At the r2SCAN+rVV10 level, a film of Ni(111) on ZnTiO3(10−14) shows a spacing of 1.33 Å.

At the r2SCAN+rVV10 level, a film of W(110) on CaF2(111) shows a spacing of 2.25 Å.

According to r2SCAN+rVV10, a film of Mo(110) on TiO2-terminated BaTiO3(001) has a spacing of 1.84 Å.

At the r2SCAN+rVV10 level, a film of Al(001) on YF3(111) shows a spacing of 1.62 Å.

At the r2SCAN+rVV10 level, a film of Ni(111) on SrSnO3(001) shows a spacing of 1.29 Å.

According to r2SCAN+rVV10, a film of Mo(110) on HfSiO4(101) has a spacing of 2.11 Å.

According to r2SCAN+rVV10, a film of Pt(111) on BaO(001) has a spacing of 2.37 Å.

According to r2SCAN+rVV10, Ni(111) on Ga2O3(0001) (corundum structure) has a spacing of 2.00 Å.

At the r2SCAN+rVV10 level, Cu(111) on Li3PO4(110) (lithiophosphate structure) shows a spacing of 2.26 Å.

According to r2SCAN+rVV10, Sb(0001) on MgO(110) (rock salt structure) has a spacing of 2.59 Å.

According to r2SCAN+rVV10, a film of Pd(001) on SrO(001) has a spacing of 2.51 Å.

At the r2SCAN+rVV10 level, Co(0001) on Ta2O5(100) (B-type pentoxide structure) shows a spacing of 1.64 Å.